At the transition-state theory on r2SCAN+rVV10 level, the reaction Si-O + H2S → Si-SH + H-O of one molecule with one Si-O bond in SiO₂ glass (single typical site: bond length 1.61 Å, Si under attack with 4 O neighbors, departing O with 2 Si neighbors and a bond angle of 158°) (remark: not checked against measurements; a learned potential made the glass; no tunnelling or back reaction) shows a log10 of the attempt frequency in s⁻¹ at 25 °C, including the zero-point energy factor of 11.6, a log10 rate coefficient (s⁻¹, molecule already at the bond, 400 °C) of -6.7, a log₁₀ of the pseudo-first-order rate constant per bond in s⁻¹, in equilibrium with gas at 1 bar and 400 °C of -11.4, a log10 of the attempt frequency in s⁻¹ at 400 °C, including the zero-point energy factor of 11.5, a log10 rate coefficient (s⁻¹, molecule already at the bond, 900 °C) of 1.0 and a log₁₀ of the pseudo-first-order rate constant per bond in s⁻¹, in equilibrium with gas at 1 bar and 900 °C of -4.4.
According to transition-state theory on r2SCAN+rVV10, the reaction Si-C + NH3 → Si-NH2 + H-C of one molecule with one Si-C bond in hydrogenated amorphous silicon carbide (SiC:H) with 42% H (modelled as Si40C44H60) (at one 1.91 Å bond picked as typical, with the attacked Si bonded to 4 C, and the leaving C to 1 H and 3 Si at angles of 107°, 111° and 115° to the bond) (remark: not checked against measurements; the glass is a bond-switching model; no tunnelling or back reaction) has a log10 of the attempt frequency in s⁻¹ at 900 °C, including the zero-point energy factor of 13.7.
At the transition-state theory on r2SCAN+rVV10 level, the reaction B-O + NH3 → B-NH2 + H-O of one molecule with one B-O bond in borophosphosilicate glass (Si₂₈B₆P₄O₇₅, B:P:Si = 3:2:14) (one scissile bond (1.37 Å, chosen for a low TS), attacked B center bound to 3 O, leaving-group O to 1 B and 1 Si at 144° to the scissile bond) (remark: not checked against measurements; the glass is a bond-switching model; other bonds change too; the highest of 3 saddles; rough, as the saddle's unstable mode wasn't resolved; no tunnelling or back reaction) shows a log10 of the attempt frequency in s⁻¹ at 25 °C, including the zero-point energy factor of 12.8, a log10 rate coefficient (s⁻¹, molecule already at the bond, 400 °C) of 6.4, a log₁₀ of the pseudo-first-order rate constant per bond in s⁻¹, in equilibrium with gas at 1 bar and 400 °C of 0.7, a log10 of the attempt frequency in s⁻¹ at 400 °C, including the zero-point energy factor of 12.8, a log10 rate coefficient (s⁻¹, molecule already at the bond, 900 °C) of 9.1 and a log₁₀ of the pseudo-first-order rate constant per bond in s⁻¹, in equilibrium with gas at 1 bar and 900 °C of 2.3.
At the transition-state theory on r2SCAN+rVV10 level, the reaction Si-N + H2O → Si-OH + H-N of one molecule with one Si-N bond in non-crystalline SiCN hydrogenated to 39 at.% H (cell formula Si₃₆N₂₂C₂₈H₅₄) (one typical bond, r = 1.72 Å, θ(Si–N–Si) = 120°/127° to it, nearest neighbors of attacked Si: 4 N, of leaving N: 3 Si) (remark: not checked against measurements; the glass is a bond-switching model; other bonds change too; the attacked bond doesn't fully break; no tunnelling or back reaction) shows a log10 of the attempt frequency in s⁻¹ at 900 °C, including the zero-point energy factor of 10.6.
At the transition-state theory on r2SCAN+rVV10 level, the reaction P=O + H2O → P(OH)-OH of one molecule with one P=O bond in PSG with a cation fraction P/(P + Si) of 1/9 (model Si₃₂P₄O₇₄) (at one 1.45 Å bond picked for a low transition state and for a low product, with the attacked P bonded to 4 O, and the double bond's O to 1 P) (remark: not checked against measurements; the glass is a bond-switching model; no tunnelling or back reaction) shows a log10 of the attempt frequency in s⁻¹ at 25 °C, including the zero-point energy factor of 14.4, a log10 rate coefficient (s⁻¹, molecule already at the bond, 400 °C) of 4.6, a log₁₀ of the pseudo-first-order rate constant per bond in s⁻¹, in equilibrium with gas at 1 bar and 400 °C of -1.1, a log10 of the attempt frequency in s⁻¹ at 400 °C, including the zero-point energy factor of 13.4, a log10 rate coefficient (s⁻¹, molecule already at the bond, 900 °C) of 8.0 and a log₁₀ of the pseudo-first-order rate constant per bond in s⁻¹, in equilibrium with gas at 1 bar and 900 °C of 1.5.
According to transition-state theory on r2SCAN+rVV10, the reaction Si-O + NH3 → Si-NH2 + H-O of one molecule with one Si-O bond in Si₂N₂O glass (scission of a representative 1.64 Å bond, with 1 O and 3 N around the attacked silicon and 2 Si subtending 114° at the leaving oxygen) (remark: not checked against measurements; a learned potential made the glass; other bonds change too; includes the molecule's move from another atom, where it may react more easily; the attacked bond doesn't fully break; no tunnelling or back reaction) has a log10 of the attempt frequency in s⁻¹ at 25 °C, including the zero-point energy factor of 15.2, a log10 rate coefficient (s⁻¹, molecule already at the bond, 400 °C) of -4.2, a log10 of the attempt frequency in s⁻¹ at 400 °C, including the zero-point energy factor of 14.3, a log10 rate coefficient (s⁻¹, molecule already at the bond, 900 °C) of 3.4 and a log10 of the attempt frequency in s⁻¹ at 900 °C, including the zero-point energy factor of 14.0.
At the transition-state theory on r2SCAN+rVV10 level, the reaction Si-O + HF → Si-F + H-O of one molecule with one Si-O bond in fluorosilicate glass (SiOF) with 7% F (modelled as Si36F8O68) (at one 1.62 Å bond picked as typical, with the attacked Si bonded to 4 O, and the leaving O to 2 Si at an angle of 150° to the bond) (remark: not checked against measurements; the glass is a bond-switching model; no tunnelling or back reaction) shows a log10 of the attempt frequency in s⁻¹ at 25 °C, including the zero-point energy factor of 13.2, a log10 rate coefficient (s⁻¹, molecule already at the bond, 400 °C) of 2.4, a log₁₀ of the pseudo-first-order rate constant per bond in s⁻¹, in equilibrium with gas at 1 bar and 400 °C of -2.2, a log10 of the attempt frequency in s⁻¹ at 400 °C, including the zero-point energy factor of 12.6, a log10 rate coefficient (s⁻¹, molecule already at the bond, 900 °C) of 6.5 and a log₁₀ of the pseudo-first-order rate constant per bond in s⁻¹, in equilibrium with gas at 1 bar and 900 °C of 1.1.
According to transition-state theory on r2SCAN+rVV10, the reaction Si-O + HCl → Si-Cl + H-O of one molecule with one Si-O bond in porous OSG (SiCOH) with CH3/Si = 2/3 (Si₂₇C₁₈O₄₅H₅₄ cell) (attack at the Si of one SiO3C1 unit, 1.63 Å bond picked for low saddle-point energy, leaving O shared by 2 Si with a bridging angle of 144°) (remark: not checked against measurements; the glass is a bond-switching model; rough, as the saddle's unstable mode wasn't resolved; no tunnelling or back reaction) has a log10 of the attempt frequency in s⁻¹ at 25 °C, including the zero-point energy factor of 10.8, a log10 rate coefficient (s⁻¹, molecule already at the bond, 400 °C) of 2.2, a log₁₀ of the pseudo-first-order rate constant per bond in s⁻¹, in equilibrium with gas at 1 bar and 400 °C of -2.4, a log10 of the attempt frequency in s⁻¹ at 400 °C, including the zero-point energy factor of 11.3, a log10 rate coefficient (s⁻¹, molecule already at the bond, 900 °C) of 6.2 and a log₁₀ of the pseudo-first-order rate constant per bond in s⁻¹, in equilibrium with gas at 1 bar and 900 °C of 0.9.
According to transition-state theory on r2SCAN+rVV10, the reaction Si-O + HCl → Si-Cl + H-O of one molecule with one Si-O bond in amorphous SiO2 with one OH group to six Si (modelled as Si36O75H6) (at one 1.59 Å bond picked as typical, with the attacked Si bonded to 4 O, and the leaving O to 2 Si at an angle of 172° to the bond) (remark: not checked against measurements; the glass is a bond-switching model; the attacked bond doesn't fully break; no tunnelling or back reaction) has a log10 of the attempt frequency in s⁻¹ at 900 °C, including the zero-point energy factor of 12.0.
At the transition-state theory on r2SCAN+rVV10 level, the reaction Si-Si + HF → Si-F + H-Si of one molecule with one Si-Si bond in glassy SiO_x at x = 1.5 (Si₄₄O₆₆ structural model) (at one 2.33 Å Si–Si bond selected for a low-lying TS, attacked centre linked to 2 O and 2 Si, leaving centre to 2 O and 2 Si with its back bonds at 101°, 111° and 122° to that bond) (remark: not checked against measurements; the glass is a bond-switching model; the highest of 2 saddles; no tunnelling or back reaction) shows a log10 of the attempt frequency in s⁻¹ at 900 °C, including the zero-point energy factor of 12.7.
At the transition-state theory on r2SCAN+rVV10 level, the reaction Al-O + H2O → Al-OH + H-O of one molecule with one Al-O bond in HfAl₂O₅ glass (one representative site: d(Al–O) = 1.75 Å, attacked Al neighbors 4 O, leaving O neighbors 1 Al + 2 Hf, ∠Al–O–X = 96°, 126° from this bond) (remark: not checked against measurements; a learned potential made the glass; other bonds change too; the attacked bond doesn't fully break; no tunnelling or back reaction) shows a log10 of the attempt frequency in s⁻¹ at 25 °C, including the zero-point energy factor of 14.7, a log10 of the attempt frequency in s⁻¹ at 400 °C, including the zero-point energy factor of 13.8 and a log10 of the attempt frequency in s⁻¹ at 900 °C, including the zero-point energy factor of 13.6.
At the transition-state theory on r2SCAN+rVV10 level, the reaction Si-O + HCl → Si-Cl + H-O of one molecule with one Si-O bond in bridged organosilica glass (SiCOH) with 25% CH₂ and 75% O bridges (simulated as Si₃₂C₁₆O₄₈H₃₂) (scission of a representative 1.63 Å bond, with 3 O and 1 C around the attacked silicon and 2 Si subtending 140° at the leaving oxygen) (remark: not checked against measurements; the glass is a bond-switching model; the attacked bond doesn't fully break; no tunnelling or back reaction) shows a log10 of the attempt frequency in s⁻¹ at 900 °C, including the zero-point energy factor of 12.0.
At the transition-state theory on r2SCAN+rVV10 level, the reaction Si-N + H2 → Si-H + H-N of one molecule with one Si-N bond in silicon-rich amorphous SiN:H network in which H makes up 13% of the atoms (Si₅₂N₅₆H₁₆ cell) (one typical bond, r = 1.71 Å, θ(Si–N–Si) = 105°/117° to it, nearest neighbors of attacked Si: 4 N, of leaving N: 3 Si) (remark: not checked against measurements; the glass is a bond-switching model; other bonds change too; the attacked bond doesn't fully break; no tunnelling or back reaction) shows a log10 of the attempt frequency in s⁻¹ at 25 °C, including the zero-point energy factor of 11.0, a log10 rate coefficient (s⁻¹, molecule already at the bond, 400 °C) of -6.6, a log₁₀ of the pseudo-first-order rate constant per bond in s⁻¹, in equilibrium with gas at 1 bar and 400 °C of -11.3, a log10 of the attempt frequency in s⁻¹ at 400 °C, including the zero-point energy factor of 11.0, a log10 rate coefficient (s⁻¹, molecule already at the bond, 900 °C) of 0.8 and a log₁₀ of the pseudo-first-order rate constant per bond in s⁻¹, in equilibrium with gas at 1 bar and 900 °C of -3.8.
At the transition-state theory on r2SCAN+rVV10 level, the reaction Si-C + H2 → Si-H + H-C of one molecule with one Si-C bond in Si₄₂C₁₀O₆₄ model of amorphous silicon oxycarbide containing 9 at.% carbon and no hydrogen (for a representative 1.92 Å bond between the Si under attack (bound to 2 O, 2 C) and the leaving-group C (bound to 4 Si, at 100°, 110° and 113° to the bond)) (remark: not checked against measurements; the glass is a bond-switching model; other bonds change too; no tunnelling or back reaction) shows a log10 of the attempt frequency in s⁻¹ at 900 °C, including the zero-point energy factor of 13.1.
At the transition-state theory on r2SCAN+rVV10 level, the reaction Si-C + NH3 → Si-NH2 + H-C of one molecule with one Si-C bond in amorphous SiOCN with 11% H (modelled as Si40O40N18C10H14) (at one 1.98 Å bond picked for a low transition state and for a low product, with the attacked Si bonded to 2 O, 1 N and 1 C, and the leaving C to 2 H and 2 Si at angles of 97°, 109° and 140° to the bond) (remark: not checked against measurements; the glass is a bond-switching model; other bonds change too; includes the molecule's move from another atom, where it may react more easily; rough, as the saddle's unstable mode wasn't resolved; no tunnelling or back reaction) shows a log10 of the attempt frequency in s⁻¹ at 25 °C, including the zero-point energy factor of 13.7, a log10 rate coefficient (s⁻¹, molecule already at the bond, 400 °C) of 8.8, a log10 of the attempt frequency in s⁻¹ at 400 °C, including the zero-point energy factor of 13.3, a log10 rate coefficient (s⁻¹, molecule already at the bond, 900 °C) of 10.6 and a log10 of the attempt frequency in s⁻¹ at 900 °C, including the zero-point energy factor of 13.2.
According to transition-state theory on r2SCAN+rVV10, the reaction Si-Si + HF → Si-F + H-Si of one molecule with one Si-Si bond in glassy SiO_x at x = 1.75 (Si₄₀O₇₀ structural model) (at one representative 2.38 Å bond, attacked Si coordinated to 3 O and 1 Si, leaving Si coordinated to 3 O and 1 Si at 109°, 110° and 117° to that bond) (remark: not checked against measurements; the glass is a bond-switching model; other bonds change too; no tunnelling or back reaction) has a log10 of the attempt frequency in s⁻¹ at 25 °C, including the zero-point energy factor of 13.6, a log10 rate coefficient (s⁻¹, molecule already at the bond, 400 °C) of -1.1, a log₁₀ of the pseudo-first-order rate constant per bond in s⁻¹, in equilibrium with gas at 1 bar and 400 °C of -5.0, a log10 of the attempt frequency in s⁻¹ at 400 °C, including the zero-point energy factor of 12.6, a log10 rate coefficient (s⁻¹, molecule already at the bond, 900 °C) of 4.4 and a log₁₀ of the pseudo-first-order rate constant per bond in s⁻¹, in equilibrium with gas at 1 bar and 900 °C of -0.4.